1. Co2Ti3N3 (I4/mmm): r²SCAN atomic volume 10.0 Å3/atom
2. Fe2TiAl (Fm-3m): PBEsol net magnetic moment μ 0.23 μB/atom; vs expt.: Fe2TiAl (phase not stated): saturation moment per atom 0.0275 μB (4.2 K)
3. WFe4 (Fmmm): r²SCAN ρ_calc 10.64 g/cm^3, cohesive energy 5.22 eV atom⁻¹, total density of states (TDOS) at E_F 0.714 per eV per atom
4. Mn3Ir13 (R-3m): r²SCAN incompressibility 305 GPa
5. LiBSe2O8 (P-4): HSE06 theoretical band gap 6.05 eV
6. CuNbO2(CO3) (Pccn): r²SCAN ΔE_f -1.83 eV atom⁻¹
7. LaCo2As3 (Pmmn): r2SCAN+rVV10 ΔE_f -0.67 eV atom⁻¹
8. Rh3SbTe5 (Pnma): r2SCAN+rVV10 ρ_calc 8.31 g/cm^3, energy above the convex hull of competing phases 15 meV/atom, cohesive energy 4.14 eV atom⁻¹, total density of states (TDOS) at E_F 0.33 per eV per atom